Computed values

compound  space group  case  method  result
h-boron nitride  P63/mmc  complex of H at an interstitial site and a B-on-N antisite, experimental lattice constants, q = +1  DFT-r2SCAN  Bader charge of B (mean over 2 atoms 3.7 Å from the defect's centre) 2.22 e
TiN (titanium(III) nitride)  Fm-3m  (100) cleavage through a layer of interstitial B, B sheet, 2.79 per nm² or 1 per 4 primitive cells of the plane, charge-balanced cell, cut between atomic planes 2.12 Å apart, Ti and N outermost on either side, post-cleavage relaxed surface with B  DFT-r2SCAN  Bader charge of B 0.34 e; shortest B-N distance 1.387 Å; height of B above the outermost host atom 1.16 Å
4H-carborundum  P63mc  complex of a Sc dopant on a Si site and a B dopant on a C site, 4H polytype, charge 0, on the C site with 4 Si at 1.88 to 1.90 Å and the Si site with 4 C at 1.88 to 1.89 Å, atom: B with 3 Si at 1.91 to 1.96 Å and 1 Sc at 2.22 Å, part of the defect  DFT-r2SCAN  Bader charge of B (ground state) -1.96 e
wurtzite BeO  P63mc  B on Be's site next to interstitial H, charge -2, atom: B with 1 H at 1.13 Å, 2 O at 1.58 to 1.59 Å and 2 Be at 1.85 to 1.92 Å, part of the defect  DFT-r2SCAN  Bader charge of B (ground state) 0.68 e